{"formula": "α-cristobalite SiO2(101) surface with 4.9 single silanol groups per nm²", "case": "surface O atom (bonded to H and Si, and to Zr of the adsorbate; level with the adsorbate-free surface's top heavy atom) beside reacted Zr(OiPr)4 (turned into C12H29O4Zr (with H from the slab, on O)), at a coverage of 0.61/nm²", "xc": "PBEsol ΔSCF on r2SCAN+rVV10 geometries", "remark": "its lab check passed, but had no case like this; other products may be lower", "core-level O 1s binding energy (from the vacuum level of the adsorbate-free surface, calibrated to one measured line) [eV]": 538.76, "core-level O 1s binding-energy shift (relative to the substrate's own line) [eV]": 0.82}
{"formula": "a-HfO2 functionalized with OH at 6.7 groups/nm²", "case": "surface O atom (bonded to 2 Hf, and to Zn of the adsorbate; 1.0 Å below the adsorbate-free surface's top heavy atom) beside the adsorbed product of the step O-H* + ZnEt2 → O-ZnEt* + C2H6, at a coverage of 0.84/nm²", "xc": "r2SCAN ΔSCF on r2SCAN+rVV10 geometries", "remark": "its lab check passed, but had no case like this; one small patch, and a learned potential made the glass; the product may have lower forms", "core-level O 1s binding energy (from the vacuum level of the adsorbate-free surface, calibrated to one measured line) [eV]": 534.55, "core-level O 1s binding-energy shift (relative to the substrate's own line) [eV]": 0.20, "initial-state part of the O 1s shift (relative to the substrate's own line) [eV]": -0.01, "final-state (screening) part of the O 1s shift (relative to the substrate's own line) [eV]": 0.21}
{"formula": "hydroxylated anatase TiO2(001), with 4.7 terminal OH per nm²", "case": "surface O atom (bonded to H and Ti, and to Al of the adsorbate; donating an H bond to O; 0.1 Å below the adsorbate-free surface's top heavy atom) beside the adsorbed product of the step O-H* + AlMe3 → O-AlMe2* + CH4, coverage 0.78 per nm²", "xc": "r2SCAN ΔSCF on r2SCAN+rVV10 geometries", "remark": "its lab check passed, but had no case like this; the real surface's full reconstruction is left out; the product may have lower forms", "core-level O 1s binding energy (from the vacuum level of the adsorbate-free surface, calibrated to one measured line) [eV]": 537.07, "core-level O 1s binding-energy shift (relative to the substrate's own line) [eV]": 1.42, "initial-state part of the O 1s shift (relative to the substrate's own line) [eV]": 0.20, "final-state (screening) part of the O 1s shift (relative to the substrate's own line) [eV]": 1.22}
{"formula": "a-InGaZnO4 functionalized with OH at 6.9 groups/nm²", "case": "surface O atom (bonded to Ga, and to Hf of the adsorbate; 0.6 Å below the adsorbate-free surface's top heavy atom) beside the adsorbed product of the step O-H* + O-Hf(NMe2)3* → (O)2Hf(NMe2)2* + HNMe2 (earlier: Hf(NMe2)4 binds at O-H and loses NMe2 as HNMe2), at a coverage of 0.86/nm²", "xc": "HSE06 ΔSCF on r2SCAN+rVV10 geometries", "remark": "its lab check passed, but had no case like this; one small patch, and a learned potential made the glass; the surface is metastable, as it has a lower form; the product may have lower forms", "core-level O 1s binding energy (from the vacuum level of the adsorbate-free surface, calibrated to one measured line) [eV]": 534.34, "core-level O 1s binding-energy shift (relative to the substrate's own line) [eV]": -0.20}
{"formula": "bare (010) β-Ga2O3", "case": "surface O atom (bonded to H and 2 Ga; level with the adsorbate-free surface's top heavy atom) beside the adsorbed product of the step NH3 → NH2* + H* (NH3 dissociates at a bond to H), at a coverage of 0.73/nm²", "xc": "r2SCAN ΔSCF on r2SCAN+rVV10 geometries", "remark": "its lab check passed, but had no case like this; the surface is metastable, as it has a lower form; the product may have lower forms", "core-level O 1s binding energy (from the vacuum level of the adsorbate-free surface, calibrated to one measured line) [eV]": 538.61, "core-level O 1s binding-energy shift (relative to the substrate's own line) [eV]": 2.27, "initial-state part of the O 1s shift (relative to the substrate's own line) [eV]": 1.41, "final-state (screening) part of the O 1s shift (relative to the substrate's own line) [eV]": 0.86}
{"formula": "clean (0001) surface of hexagonal La2O3", "case": "surface O atom (bonded to 3 La, and to Si of the adsorbate; 0.5 Å above the adsorbate-free surface's top heavy atom) beside reacted SiH2I2 (split into H2ISi (on La and O) and I (on La)), at a coverage of 0.83/nm²", "xc": "HSE06 ΔSCF on r2SCAN+rVV10 geometries", "remark": "its lab check passed, but had no case like this; other products may be lower; a little less sure, as it converged slowly", "core-level O 1s binding energy (from the vacuum level of the adsorbate-free surface, calibrated to one measured line) [eV]": 535.60}
{"formula": "ZrO2(001) (monoclinic, clean surface)", "case": "surface O atom (bonded to 2 Zr, and to Si of the adsorbate; 0.1 Å above the adsorbate-free surface's top heavy atom) beside reacted SiMe3Cl (split into C3H9Si (on O) and Cl (on Zr)), at a coverage of 0.93/nm²", "xc": "PBEsol ΔSCF on r2SCAN+rVV10 geometries", "remark": "its lab check passed, but had no case like this; the surface is metastable, as it has a lower form; other products may be lower", "core-level O 1s binding energy (from the vacuum level of the adsorbate-free surface, calibrated to one measured line) [eV]": 536.50, "core-level O 1s binding-energy shift (relative to the substrate's own line) [eV]": 0.68}